Within r2SCAN, Si clathrate VIII is found to have a mean atoms-in-molecules (AIM) charge on Si of 0.00 e. Within r2SCAN, tetragonal MgZn₂Ga (space group P4/mmm) is found to have a product of resistivity and electron mean free path along the least favourable axis of 7.65 ×10⁻¹⁶ Ω m². Within r2SCAN+rVV10 shifted to the HSE06 gap, rhombohedral Pb₂PoI₂ (space group R3̄m) is found to have a long-wavelength refractive index of 3.24, an electronic dielectric constant of 10.5, a real part of the complex refractive index at 589 nm of 4.12, a Δn (long-wavelength limit) of 0.099, a birefringence (λ = 589 nm) of 0.351 and an absorption threshold for vertical transitions at α = 1 μm⁻¹ of 2.10 eV. ZnTi(SO4)3 (space group R3c) was studied in r2SCAN, where its Vzz at the Zn nucleus equals -1.20 ×10²¹ V/m², its zinc electric field gradient (EFG) asymmetry parameter equals 0.00, its modulus of the zinc nuclear quadrupole coupling e²Qq/h equals 3.54 MHz, its highest ν_NQR(Zn) equals 1.06 MHz, its Vzz at the Ti nucleus equals -0.60 ×10²¹ V/m² and its titanium electric field gradient (EFG) asymmetry parameter equals 0.00. Within r2SCAN, rhombohedral Sc₈AsSe₃S₄ (space group R3̄m) is found to have a CIE L* of 64, a CIELAB a* of 16, a CIELAB b* of 25 and a metric chroma C*ab of 30. Within r2SCAN, monoclinic Zr₂Ti₄C₃S₃ (space group C2/c) is found to have a nearest-neighbour Ti–C distance of 2.15 Å, a nearest-neighbour Zr–C distance of 2.25 Å and a nearest-neighbour Ti–S distance of 2.56 Å. orthorhombic KMnCl₃ (space group Pnma) was studied in r2SCAN+U, where its me* along b equals 1.3 m₀, its electron effective mass along c equals 1.3 m₀ and its conduction-band effective mass along a equals 1.3 m₀. RbNbO(P2O7) (space group P21/c) was studied in r2SCAN, where its bulk modulus −V(∂P/∂V) equals 34.0 GPa. Within r2SCAN, tetragonal VRh₆Ga (space group P4/mmm) is found to have a vanadium 3d occupation number per atom of 3.7, a mean energy of the filled vanadium 3d states measured from the Fermi level of -2.33 eV, a rhodium 4d occupation number per atom of 8.2, a mean energy of the filled rhodium 4d states measured from the Fermi level of -2.86 eV, a gallium 4s occupation number per atom of 1.2 and a mean energy of the filled gallium 4s states measured from the Fermi level of -6.87 eV. trigonal KBiMgBr₆ (space group P312) was studied in r2SCAN shifted to the HSE06 gap + spin-orbit coupling, where its absorption threshold for vertical transitions at α = 1 μm⁻¹ equals 3.13 eV, its calculated absorption edge offset above Eg equals 0.02 eV, its absorption threshold for vertical transitions at α = 10 μm⁻¹ equals 3.29 eV, its linear absorption coefficient (direct transitions, 589 nm) equals 0.00 per μm and its ideal solar cell efficiency for a 0.5 μm thick absorber with direct absorption only equals 3.2 %. Within r2SCAN+U, monoclinic Li₃Ag₃CuF₈ (space group C2/m) is found to have a mean atoms-in-molecules (AIM) charge on Li of 0.92 e, a mean atoms-in-molecules (AIM) charge on Ag of 0.73 e, a mean atoms-in-molecules (AIM) charge on Cu of 1.41 e and a mean atoms-in-molecules (AIM) charge on F of -0.79 e. Within r2SCAN+rVV10, tetragonal Ga₄SnSb₂Se (space group I4̄2m) is found to have a mean atoms-in-molecules (AIM) charge on Ga of 0.40 e, a mean atoms-in-molecules (AIM) charge on Sn of -0.03 e, a mean atoms-in-molecules (AIM) charge on Sb of -0.39 e and a mean atoms-in-molecules (AIM) charge on Se of -0.79 e.